Computed values

Compound & Space group & Case & Theory & Remark & Surface energy [J/m2] \\
\hline
Y2PdGa & P4/mmm & (110) surface, 12.4 Å film & N12 & doubtful: it includes the strain energy of another functional's geometry & 1.2 \\